Calculated properties

## strontium niobium oxynitride in Ima2
DFT (r2SCAN) results
a-axis hole effective mass: 0.21 mₑ
m*h,b: 1.6 mₑ
hole mass parallel to the c-axis: 18 mₑ

## C9H8OS in P2_12_12_1
r2SCAN+rVV10 results
m*h,b: 2.7 mₑ
hole mass parallel to the c-axis: 12 mₑ
a-axis hole effective mass: 27 mₑ

## K3Na(SeO3)2 in P-3m1
DFT (r2SCAN) results
mh (∥ ab): 14 mₑ
hole mass parallel to the c-axis: 7.7 mₑ

## RbScTi2O6 in C2/c
DFT (r2SCAN) results
effective mass of holes at 6° to the bc-plane normal: 2.7 mₑ
m*h,b: 7.5 mₑ
mh at 6° to [001]: 10 mₑ

## Sr2CrRuO6 in C2/m
r2SCAN+U results
mh at 3° to [001]: 2.6 mₑ
m*h,b: 2.8 mₑ
effective mass of holes at 3° to the bc-plane normal: 3.9 mₑ

## Sr6YSc(BO3)6 in R-3
DFT (r2SCAN) results
mh (∥ ab): 11 mₑ
hole mass parallel to the c-axis: 6.3 mₑ

## Ag(O2)2F in C2/m
r2SCAN+rVV10 results
mh at 12° to the (001) plane normal: 1.4 mₑ
mh at 12° to [100]: 1.9 mₑ
m*h,b: 2.4 mₑ

## TlSb3S5 in P21/c
r2SCAN+rVV10 results
hole eff. mass (15° from [101]): 1.2 mₑ
m*h,b: 1.8 mₑ
hole eff. mass (2° from [10−1]): 2.3 mₑ

## RbTl2NbBr8 in P2/m
r2SCAN+rVV10 results
hole mass parallel to the c-axis: 0.48 mₑ
m*h,b: 0.82 mₑ
mh* normal to the bc plane: 8.7 mₑ

## KBiCu2S3 in P-1
DFT (r2SCAN) results
mh at 9° to [100]: 1.1 mₑ
mh at 10° to the (001) plane normal: 1.8 mₑ
effective hole mass along a direction 5 degrees from the crystallographic b axis: 5.2 mₑ

## KNa2TiCl6 in P1
r2SCAN+U+rVV10 results
hole eff. mass (14° from [110]): 8.7 mₑ
hole eff. mass (14° from [1−11]): 13 mₑ

## Mn3O2F4 in P4_2/mnm
r2SCAN+U results
mh (∥ ab): 6.3 mₑ
hole mass parallel to the c-axis: 3.5 mₑ

## RbAuBr2 in R-3m
r2SCAN+rVV10 results
mh (∥ ab): 7.3 mₑ
hole mass parallel to the c-axis: 1.2 mₑ

## KInZrF6 in P-31c
DFT (r2SCAN) results
mh (∥ ab): 3.5 mₑ
hole mass parallel to the c-axis: 1.1 mₑ

## Tl3Fe2S4 in Pnma
DFT (r2SCAN) results
m*h,b: 1.8 mₑ
a-axis hole effective mass: 5.7 mₑ
hole mass parallel to the c-axis: 9.9 mₑ

## lanthanum sulfide bromide in P2_1/c
r2SCAN+rVV10 results
hole mass parallel to the c-axis: 0.46 mₑ
m*h,b: 5.3 mₑ
mh* normal to the bc plane: 26 mₑ

## CH5MnO4P in Pnma
r2SCAN+rVV10 results
m*h,b: 9.9 mₑ
a-axis hole effective mass: 37 mₑ
hole mass parallel to the c-axis: 47 mₑ

## CaIr(BO3)2 in R-3
DFT (r2SCAN) results
mh (∥ ab): 7.8 mₑ
hole mass parallel to the c-axis: 8.5 mₑ

## Cs2NiCrSe4 in C2/c
r2SCAN+rVV10 results
effective mass of holes at 17° to the bc-plane normal: 2.9 mₑ
mh at 17° to [001]: 6.0 mₑ
m*h,b: 14 mₑ

## LiCmPo2 in R-3m
r2SCAN+rVV10 results
mh (∥ ab): 1.3 mₑ
hole mass parallel to the c-axis: 0.28 mₑ

## AuS2O6F2 in P-1
r2SCAN+rVV10 results
hole eff. mass (2° from [1−10]): 7.2 mₑ

## Ca2Mn2O2SeS in Cm
DFT (r2SCAN) results
effective mass of holes at 3° to the bc-plane normal: 2.2 mₑ
mh at 3° to [001]: 3.5 mₑ
m*h,b: 4.9 mₑ

## Ga2TeSe2 in Cc
r2SCAN+rVV10 results
mh at 14° to the (001) plane normal: 0.40 mₑ
mh at 14° to [100]: 1.2 mₑ
m*h,b: 2.6 mₑ

## Li6NI2Br in I4/m
DFT (r2SCAN) results
mh (∥ ab): 7.3 mₑ
hole mass parallel to the c-axis: 8.7 mₑ